Simulation summary

r²SCAN run on InGaZnO4 (amorphous), O atom (bonded to 2 In, 1 Ga and 1 Zn; 2.80 Å from the defect) at interstitial H (charge +1; as a hydroxyl; nearest metals Zn at 2.5 Å, Ga at 2.5 Å, In at 2.6 Å, Zn at 2.6 Å and In at 2.9 Å) (remark: not checked against measurements; a learned potential made the glass; includes a lasting rearrangement of the glass; without the cell's charged background, about 0.2 eV higher per unit of positive charge; with the core hole its sign may differ) finished: O 1s binding energy shift in the initial-state approximation, relative to the O mean in the pristine film = 0.02 eV, O 1s binding energy shift in the initial-state approximation, relative to the same atom without the defect = 0.10 eV